Simulation summary

1. FeCrSi2 (P21), (001) surface, 13.5 Å film: GGA-PBE density of states within about 0.2 eV of the Fermi level 0.757 states/eV per atom, spin polarisation near the Fermi level -9.06 %, largest spin moment on one atom 1.888 μB